Calculations on the aqueous cleavage of the Si-P bond of Si(OH)3-PH2 (a cluster model of phosphorus-doped silicon) by HF (3 additional explicit H₂O, etchant at 1 mol L⁻¹, associative reaction path) with PBE0-D3(BJ)/SMD//B3LYP-D4 (remark: this method missed its lab check) yield a G(reactant complex) − G(separated reactants) at 25 °C of 15.1 kJ mol⁻¹, a free energy of TS1 with respect to the isolated reactants at 25 °C (Si–F formation with 2 H transfers) of 60.8 kJ mol⁻¹, a ΔG(INT) vs. separated reactants (adduct, 25 °C) of 36.5 kJ mol⁻¹, a Gibbs free energy ΔG at 25 °C of the second transition state, in which the Si–P bond breaks and H is transferred, referenced to infinitely separated reactants of 47.4 kJ mol⁻¹ and a relative Gibbs energy of the post-reaction complex (25 °C, separated reactants as zero) of -78.1 kJ mol⁻¹.
With ωB97M-V/C-PCM//B3LYP-D4, we obtain for H3PO4-mediated Ge–Si bond hydrolysis in Ge(SiH3)2(OH)–SiH3 (SiGe cluster model) in water (with 3 extra water molecules treated explicitly, 1 mol L⁻¹ etchant, direct pathway involving no adduct) (remark: this method missed its lab check) a G(reactant complex) − G(separated reactants) at 25 °C of 24.4 kJ mol⁻¹, a G(TS) − G(separated reactants) for Ge–O bond making, Ge–Si bond breaking and 2 H transfers at 25 °C of 181.6 kJ mol⁻¹ and a relative Gibbs energy of the post-reaction complex (25 °C, separated reactants as zero) of 7.0 kJ mol⁻¹.
Calculations on silicon–oxygen bond rupture by HF together with a second HF in water for the Si(CH3)2(OH)–OSi(OH)3 cluster representing a low-k organosilicate (associative reaction path, 1 M etchant as a preformed complex, 3 added explicit waters) with r2SCAN-D4/SMD//B3LYP-D4 (remark: this method missed its lab check) yield a G(reactant complex) − G(separated reactants) at 25 °C of 3.9 kJ mol⁻¹, a Gibbs energy of activation Δ‡G for TS1 measured from the isolated reactants (formation of the Si-F bond, 25 °C) of 63.6 kJ mol⁻¹, a ΔG(INT) vs. separated reactants (adduct, 25 °C) of 44.8 kJ mol⁻¹, a Gibbs free energy ΔG at 25 °C of the second transition state, involving cleavage of the Si–O bond and 2 hydrogen transfers, referenced to infinitely separated reactants of 55.9 kJ mol⁻¹ and a relative Gibbs energy of the post-reaction complex (25 °C, separated reactants as zero) of 3.7 kJ mol⁻¹.
With ωB97M-V/C-PCM//B3LYP-D4, we obtain for the aqueous cleavage of the Si-Si bond of Si(SiH3)3-SiH3 (a cluster model of silicon) by water (helped by H3PO4) (3 further explicit waters, etchant at 1 mol/L, associative path) (remark: this method missed its lab check) a G(reactant complex) − G(separated reactants) at 25 °C of 33.2 kJ mol⁻¹, a free-energy difference at 25 °C (first intermediate, an adduct, minus separated reactants) of 170.5 kJ mol⁻¹, a free energy of the Si–Si cleavage transition state TS2 at 25 °C relative to the reactants at infinite separation of 189.0 kJ mol⁻¹, a relative free energy of the bond-cleaved second intermediate bearing a new group on its center (25 °C, sum of isolated reactants set to zero) of 171.3 kJ mol⁻¹ and a relative Gibbs energy of the post-reaction complex (25 °C, separated reactants as zero) of -1.9 kJ mol⁻¹.
Calculations on the aqueous oxidation of the Si-Si bond of SiF3-SiH3 (a cluster model of silicon) by H2SO5 (3 further explicit waters, etchant at 1 mol/L, its parts already together, multistep oxidation) with LC-ωPBE-D3(BJ)/SMD//B3LYP-D4 (remark: this method missed its lab check) yield a G(reactant complex) − G(separated reactants) at 25 °C of 25.7 kJ mol⁻¹, a ΔG(INT) vs. separated reactants (adduct, 25 °C) of 61.0 kJ mol⁻¹, a second transition-state free energy at 25 °C for silicon–oxygen bond formation with hydrogen transfer and cleavage of the Si–Si and O–O bonds, referenced to infinitely separated reactants of 87.4 kJ mol⁻¹ and a relative Gibbs energy of the post-reaction complex (25 °C, separated reactants as zero) of -508.4 kJ mol⁻¹.
Calculations on the cleavage of the Si–Ge bond by aqueous HF2⁻ in the SiH2(GeH3)-GeH3 cluster model of SiGe (without additional explicit water molecules, etchant 1 mol L⁻¹, associative route) with DLPNO-CCSD(T)/CBS//B3LYP-D4 plus ωB97M-V/SMD solvation (remark: this method missed its lab check; with so few waters the separated reactants lie too high, so the etchant seems too reactive) yield a G(reactant complex) − G(separated reactants) at 25 °C of 26.8 kJ mol⁻¹, a Gibbs energy of activation Δ‡G for TS1 measured from the isolated reactants (formation of the Si-F bond, 25 °C) of 59.8 kJ mol⁻¹, a free-energy difference at 25 °C (first intermediate, an adduct, minus separated reactants) of 59.2 kJ mol⁻¹, a G_rel(TS2) at 25 °C (Si–Ge bond rupture, isolated reactants = 0) of 62.7 kJ mol⁻¹, a relative free energy of the bond-cleaved second intermediate bearing a new group on its center (25 °C, sum of isolated reactants set to zero) of 54.2 kJ mol⁻¹ and a relative Gibbs energy of the third transition state (hydrogen transfer, 25 °C, separated reactants = 0) of 61.5 kJ mol⁻¹.
Calculations on the reaction in which OH⁻ cleaves the Hf–N bond of Hf(OH)3-NHHf(OH)3, a model fragment of an oxidised hafnium nitride surface, in an aqueous medium (with 3 extra water molecules treated explicitly, 1 mol L⁻¹ etchant, via hydrolysis) with ωB97M-V/SMD//B3LYP-D4 (remark: this method missed its lab check; includes the metal's uptake of water; the metal may hold too few waters; forms with a further bridge, which can be much lower, were left out) yield a G(reactant complex) − G(separated reactants) at 25 °C of -211.4 kJ mol⁻¹, a Gibbs energy of activation Δ‡G from separated reactants (hafnium–nitrogen bond cleavage, T = 25 °C) of -151.4 kJ mol⁻¹ and a relative Gibbs energy of the post-reaction complex (25 °C, separated reactants as zero) of -234.8 kJ mol⁻¹.
With LC-ωPBE-D3(BJ)/SMD//B3LYP-D4, we obtain for Si–C bond scission by water in the low-k SiOCH cluster model Si(CH3)(OH)2–CH3 under aqueous conditions (dissociative pathway, +3 explicit H2O, plain water) (remark: this method missed its lab check) a G(reactant complex) − G(separated reactants) at 25 °C of 12.4 kJ mol⁻¹, a Gibbs energy of the first transition state relative to the separated reactants (Si-C breaks and 3 H transfers, 25 °C) of 203.0 kJ/mol, a G(intermediate) − G(separated reactants) at 25 °C (bond cleaved, no new bond in its place) of 122.3 kJ mol⁻¹ and a relative Gibbs energy of the post-reaction complex (25 °C, separated reactants as zero) of -76.0 kJ mol⁻¹.
Calculations on the aqueous ScCl2(H2O)-OSc(OH)2(H2O) + HF + H3O⁺ reaction (Sc–O cleavage, Sc2O3 cluster model) (3 extra explicit H2O, [preassociated etchant] = 1 M, via initial coordination of the entering group to the metal) with r2SCAN-D4/SMD//B3LYP-D4 (remark: this method missed its lab check; includes the metal's uptake of water; the metal may hold too few waters; forms with a further bridge, which can be much lower, were left out) yield a G(reactant complex) − G(separated reactants) at 25 °C of -158.1 kJ mol⁻¹, a Gibbs energy of activation Δ‡G for TS1 measured from the isolated reactants (formation of the Sc-F bond, 25 °C) of -130.3 kJ mol⁻¹, a ΔG(INT) relative to isolated reactants (bond unbroken, new metal-bound group other than H₂O, T = 25 °C) of -181.0 kJ mol⁻¹, a G_rel(TS2) at 25 °C (Sc–O bond rupture, isolated reactants = 0) of -139.2 kJ mol⁻¹ and a relative Gibbs energy of the post-reaction complex (25 °C, separated reactants as zero) of -174.6 kJ mol⁻¹.
Calculations on the aqueous Sn(OH)3-OSn(OH)3 + H3PO4 reaction (Sn–O cleavage, SnO2 cluster model) (3 additional explicit water molecules, 1 M etchant, pathway in which the metal first binds the incoming group) with LC-ωPBE-D3(BJ)/SMD//B3LYP-D4 (remark: this method missed its lab check; includes the metal's uptake of water; the metal may hold too few waters; forms with a further bridge, which can be much lower, were left out) yield a G(reactant complex) − G(separated reactants) at 25 °C of -79.3 kJ mol⁻¹, a ΔG(INT) relative to isolated reactants (bond unbroken, new metal-bound group other than H₂O, T = 25 °C) of -117.9 kJ mol⁻¹, a G_rel(TS2) at 25 °C (Sn–O bond rupture, isolated reactants = 0) of -72.4 kJ mol⁻¹ and a relative Gibbs energy of the post-reaction complex (25 °C, separated reactants as zero) of -96.2 kJ mol⁻¹.
Calculations on the cleavage of the Si–O bond by aqueous OH⁻ in the Si(OH)3-OSiH3 cluster model of SiO2 (6 additional explicit H₂O, etchant at 1 mol L⁻¹, associative reaction path) with LC-ωPBE-D3(BJ)/SMD//B3LYP-D4 (remark: this method missed its lab check) yield a G(reactant complex) − G(separated reactants) at 25 °C of -16.9 kJ mol⁻¹, a free energy of TS1 (Si–O formation with H transfer) relative to the isolated reactants at 25 °C of 43.2 kJ mol⁻¹, a ΔG(INT) vs. separated reactants (adduct, 25 °C) of 7.1 kJ mol⁻¹, a G_rel(TS2) at 25 °C (Si–O bond rupture, isolated reactants = 0) of 31.5 kJ mol⁻¹ and a relative Gibbs energy of the post-reaction complex (25 °C, separated reactants as zero) of -13.8 kJ mol⁻¹.
Calculations on the cleavage of the Si–H bond in the silicon cluster model Si(SiH3)3–H by HF in aqueous solution (2 additional explicit H₂O, etchant at 1 mol L⁻¹, associative reaction path) with DLPNO-CCSD(T)/CBS//B3LYP-D4 plus ωB97M-V/SMD solvation (remark: this method missed its lab check) yield a G(reactant complex) − G(separated reactants) at 25 °C of 33.6 kJ mol⁻¹, a ΔG(INT) vs. separated reactants (adduct, 25 °C) of 133.4 kJ mol⁻¹, a free-energy change at 25 °C on going from the separated reactants to the second transition state (in which Si–H breaks and 2 H transfers occur) of 150.0 kJ mol⁻¹ and a relative Gibbs energy of the post-reaction complex (25 °C, separated reactants as zero) of -18.6 kJ mol⁻¹.
Calculations on the SiF3-NHSi(NH2)3 + H3PO4 reaction in water (Si–N bond breaking, silicon nitride cluster model) (3 additional explicit H₂O, etchant at 1 mol L⁻¹, associative reaction path) with ωB97M-V/C-PCM//B3LYP-D4 (remark: this method missed its lab check) yield a G(reactant complex) − G(separated reactants) at 25 °C of 4.0 kJ mol⁻¹, a Gibbs energy of activation Δ‡G for TS1 measured from the isolated reactants (formation of the Si-O bond, 25 °C) of 13.7 kJ mol⁻¹, a free-energy difference at 25 °C (first intermediate, an adduct, minus separated reactants) of -19.9 kJ mol⁻¹, a free energy of the second transition state (2 hydrogen transfers) with respect to the isolated reactants at 25 °C of 19.1 kJ mol⁻¹, a G(INT2, adduct) − G(separated reactants) at 25 °C of -23.2 kJ mol⁻¹ and a G_rel of the 3rd TS (Si-N bond-breaking step, T = 25 °C, zero at isolated reactants) of -15.4 kJ mol⁻¹.
Calculations on the aqueous cleavage of the Ge-H bond of GeH3-H by HF2⁻ with NH4⁺ (3 further explicit waters, etchant at 1 mol/L, its parts already together, direct path with no adduct) with LC-ωPBE-D3(BJ)/SMD//B3LYP-D4 (remark: this method missed its lab check) yield a G(reactant complex) − G(separated reactants) at 25 °C of 28.5 kJ mol⁻¹, a Gibbs energy of activation Δ‡G from separated reactants (germanium–fluorine bond formation, germanium–hydrogen bond cleavage and hydrogen transfer, T = 25 °C) of 130.9 kJ mol⁻¹ and a relative Gibbs energy of the post-reaction complex (25 °C, separated reactants as zero) of 20.4 kJ mol⁻¹.
With LC-ωPBE-D3(BJ)/SMD//B3LYP-D4, we obtain for the aqueous oxidation of the Si-Ge bond of SiH3-GeH3 (a cluster model of SiGe) by H2O2 with F⁻ (3 further explicit waters, etchant at 1 mol/L, its parts already together, multistep oxidation) (remark: this method missed its lab check) a G(reactant complex) − G(separated reactants) at 25 °C of 22.9 kJ mol⁻¹, a free energy of TS1 with respect to the isolated reactants at 25 °C (Si–O formation with 2 H transfers) of 78.6 kJ mol⁻¹, a ΔG(INT) vs. separated reactants (adduct, 25 °C) of 79.6 kJ mol⁻¹, a Gibbs energy at 25 °C of the 2nd TS (forming bond Ge–O, breaking bonds Si–Ge and O–O, one hydrogen transfer) minus that of the separated reactants of 126.4 kJ mol⁻¹ and a relative Gibbs energy of the post-reaction complex (25 °C, separated reactants as zero) of -394.5 kJ mol⁻¹.
Calculations on the cleavage of the Zn–S bond by aqueous OH⁻ in the Zn(OH)(H2O)2-SH cluster model of ZnS (with 3 extra water molecules treated explicitly, 1 mol L⁻¹ etchant, via hydrolysis) with LC-ωPBE-D3(BJ)/SMD//B3LYP-D4 (remark: this method missed its lab check; includes the metal's uptake of water; the metal may hold too few waters) yield a G(reactant complex) − G(separated reactants) at 25 °C of -23.6 kJ mol⁻¹, a Gibbs free energy of the transition state (Zn–O formation, Zn–S cleavage) relative to the separated reactants at 25 °C of 39.0 kJ mol⁻¹ and a relative Gibbs energy of the post-reaction complex (25 °C, separated reactants as zero) of 24.8 kJ mol⁻¹.
With PBE0-D3(BJ)/SMD//B3LYP-D4, we obtain for the aqueous cleavage of the Ta-O bond of TaO(OH)2-OTaO(OH)2 (a cluster model of Ta2O5) by OH⁻ (2 further explicit waters, etchant at 1 mol/L, hydrolysis) (remark: this method missed its lab check; includes the metal's uptake of water; the metal may hold too few waters; forms with a further bridge, which can be much lower, were left out) a G(reactant complex) − G(separated reactants) at 25 °C of -104.2 kJ mol⁻¹ and a relative Gibbs energy of the post-reaction complex (25 °C, separated reactants as zero) of -62.4 kJ mol⁻¹.
Calculations on the aqueous cleavage of the Si-C bond of Si(OH)3-CH3 (a cluster model of a low-k organosilicate) by F⁻ (no further explicit waters, etchant at 1 mol/L, associative path) with ωB97M-V/SMD//B3LYP-D4 (remark: this method missed its lab check; with so few waters the separated reactants lie too high, so the etchant seems too reactive) yield a G(reactant complex) − G(separated reactants) at 25 °C of -32.8 kJ mol⁻¹, a Gibbs energy of activation Δ‡G for TS1 measured from the isolated reactants (formation of the Si-F bond, 25 °C) of -7.3 kJ mol⁻¹, a ΔG(INT) vs. separated reactants (adduct, 25 °C) of -25.6 kJ mol⁻¹, a free energy of the second transition state (Si–C bond breaking and hydrogen transfer) relative to the isolated reactants at 25 °C of 80.0 kJ mol⁻¹ and a relative Gibbs energy of the post-reaction complex (25 °C, separated reactants as zero) of -116.8 kJ mol⁻¹.
Calculations on the cleavage of the Ge–Si bond by aqueous HF2⁻ in the Ge(SiH3)(OH)F-SiH3 cluster model of SiGe (3 additional explicit H₂O, etchant at 1 mol L⁻¹, associative reaction path) with ωB97M-V/C-PCM//B3LYP-D4 (remark: this method missed its lab check) yield a G(reactant complex) − G(separated reactants) at 25 °C of 12.6 kJ mol⁻¹, a free-energy difference at 25 °C (first intermediate, an adduct, minus separated reactants) of 14.9 kJ mol⁻¹, a G_rel(TS2) at 25 °C (Ge–Si bond rupture, isolated reactants = 0) of 129.4 kJ mol⁻¹, a relative free energy of the bond-cleaved second intermediate bearing a new group on its center (25 °C, sum of isolated reactants set to zero) of 123.6 kJ mol⁻¹, a ΔG‡ of TS3 (step with 2 H transfers) with respect to the separated reactants at 25 °C of 144.2 kJ mol⁻¹ and a relative Gibbs energy of the post-reaction complex (25 °C, separated reactants as zero) of -33.0 kJ mol⁻¹.
Calculations on H2PO4⁻-assisted hydrolysis of the Si–O bond in Si(OSiH3)3-OH (SiO2 cluster model) in aqueous solution (3 additional explicit H₂O, etchant at 1 mol L⁻¹, associative reaction path) with r2SCAN-D4/SMD//B3LYP-D4 (remark: this method missed its lab check) yield a G(reactant complex) − G(separated reactants) at 25 °C of 12.6 kJ mol⁻¹, a Gibbs energy of activation Δ‡G for TS1 measured from the isolated reactants (formation of the Si-O bond, 25 °C) of 51.9 kJ mol⁻¹, a free-energy difference at 25 °C (first intermediate, an adduct, minus separated reactants) of 46.4 kJ mol⁻¹, a TS2 free energy referenced to the free reactants (H-transfer step, T = 25 °C) of 46.7 kJ mol⁻¹, a G(INT2, adduct) − G(separated reactants) at 25 °C of 48.3 kJ mol⁻¹ and a G(INT3, adduct) − G(separated reactants) at 25 °C of 47.4 kJ mol⁻¹.
Calculations on Ti–O bond cleavage in Ti(OH)3-OTi(OH)3 (a cluster model of TiO2) by F⁻ in aqueous solution (6 additional explicit water molecules, 1 M etchant, pathway in which the metal first binds the incoming group) with r2SCAN-D4/SMD//B3LYP-D4 (remark: this method missed its lab check; includes the metal's uptake of water; the metal may hold too few waters; forms with a further bridge, which can be much lower, were left out) yield a G(reactant complex) − G(separated reactants) at 25 °C of -7.1 kJ mol⁻¹, a Gibbs energy of activation Δ‡G for TS1 measured from the isolated reactants (formation of the Ti-F bond, 25 °C) of -6.0 kJ mol⁻¹, a ΔG(INT) relative to isolated reactants (bond unbroken, new metal-bound group other than H₂O, T = 25 °C) of -35.7 kJ mol⁻¹, a G_rel(TS2) at 25 °C (Ti–O bond rupture, isolated reactants = 0) of 8.1 kJ mol⁻¹ and a relative Gibbs energy of the post-reaction complex (25 °C, separated reactants as zero) of -5.7 kJ mol⁻¹.
Calculations on the aqueous oxidation of the Si-P bond of Si(OH)3-PH2 (a cluster model of phosphorus-doped silicon) by H2O2 (reactants plus 3 explicit H2O, etchant conc. 1 M, multistep oxidative route) with PBE0-D3(BJ)/SMD//B3LYP-D4 (remark: this method missed its lab check) yield a G(reactant complex) − G(separated reactants) at 25 °C of 15.2 kJ mol⁻¹, a ΔG(INT) vs. separated reactants (adduct, 25 °C) of 80.0 kJ mol⁻¹, a ΔG(TS2) vs. separated reactants, P–O bond forming, Si–P and O–O bonds breaking, 2 H transfers, T = 25 °C of 94.5 kJ mol⁻¹ and a relative Gibbs energy of the post-reaction complex (25 °C, separated reactants as zero) of -401.4 kJ mol⁻¹.
Calculations on the aqueous cleavage of the Ge-Si bond of Ge(OH)2-Si on an edge of a ten-atom cage cut from silicon and capped with H, as on a (100) face, with Si elsewhere (a cluster model of SiGe) by water (+3 explicit H2O, pure H2O, direct, no adduct) with PBE0-D3(BJ)/SMD//B3LYP-D4 (remark: this method missed its lab check) yield a G(reactant complex) − G(separated reactants) at 25 °C of 2.4 kJ mol⁻¹, a relative Gibbs energy ΔG of the intermediate (bond cleaved, incoming group bound to the central atom, 25 °C, separated reactants as zero) of 122.9 kJ mol⁻¹, a TS2 free energy referenced to the free reactants (H-transfer step, T = 25 °C) of 123.5 kJ mol⁻¹ and a relative Gibbs energy of the post-reaction complex (25 °C, separated reactants as zero) of 26.0 kJ mol⁻¹.
Calculations on the cleavage of the Si–Ge bond by aqueous HF2⁻ in the Si(OH)3-Ge(GeH3)3 cluster model of SiGe (3 additional explicit H₂O, etchant at 1 mol L⁻¹, associative reaction path) with ωB97M-V/C-PCM//B3LYP-D4 (remark: this method missed its lab check) yield a G(reactant complex) − G(separated reactants) at 25 °C of 5.0 kJ mol⁻¹, a Gibbs energy of activation Δ‡G for TS1 measured from the isolated reactants (formation of the Si-F bond, 25 °C) of 50.3 kJ mol⁻¹, a free-energy difference at 25 °C (first intermediate, an adduct, minus separated reactants) of 28.2 kJ mol⁻¹, a G_rel(TS2) at 25 °C (Si–Ge bond rupture, isolated reactants = 0) of 17.1 kJ mol⁻¹, a relative free energy of the bond-cleaved second intermediate bearing a new group on its center (25 °C, sum of isolated reactants set to zero) of -17.2 kJ mol⁻¹ and a ΔG‡ of TS3 (step with 3 H transfers) with respect to the separated reactants at 25 °C of 10.1 kJ mol⁻¹.